Simulation summary

crystal	space group	system	method	remark	energy of formation [eV per atom]	observed
Pb2SnSi	P3m1, no. 156	-	LAK	-	0.35	-
FeB4	Pnnm, no. 58	-	DFT (PBE)	doubtful: it includes the strain energy of another functional's geometry	-0.17	-
BiSb3Te6	Pm	sheet, 1 layer	PBEsol+D3	doubtful: it includes the strain energy of another functional's geometry	-0.05	-
SnGeSe2	Pmc21, no. 26	-	rVV10	-	-0.36	-
Ti3ZrS4O4	Cm, no. 8	-	SevenNet-0+D3(BJ) (machine-learned potential)	-	-2.15	-
CuCsCl2Br	Cmcm, no. 63	-	DFT (PBEsol)	-	-1.12	-
Al2GaLi3O6	C2/m, no. 12	-	SevenNet-0 (machine-learned potential)	-	-2.50	-
AlZrHf2	Pmm2, no. 25	-	r2SCAN meta-GGA	doubtful: it includes the strain energy of another functional's geometry	-0.15	-
VTaO5	Pnma, no. 62	-	SCAN	doubtful: it includes the strain energy of another functional's geometry	-2.84	-
Al2CS	R3m, no. 160	-	r2SCAN meta-GGA	doubtful: it includes the strain energy of another functional's geometry	-0.04	-
SrScSi4	I-4m2	-	DFT-LDA	doubtful: it includes the strain energy of another functional's geometry	-0.39	-
In3GaTe2Se2	C2	-	r2SCAN meta-GGA	-	-0.47	-
GeBi2Te4	R3m, no. 160	-	LDA+SOC	doubtful: it includes the strain energy of another functional's geometry	-0.07	GeBi2Te4 (R-3m): formation enthalpy -114 kJ/mol
Ta2NbCN2	Amm2	-	DFT (PBE)	-	-0.91	-
MoWTeSe3	-	two-dimensional structure	DFT (PBEsol)	-	-0.51	-
Cd2Zn5O7	R3m	-	r2SCAN meta-GGA	doubtful: it includes the strain energy of another functional's geometry	-1.45	-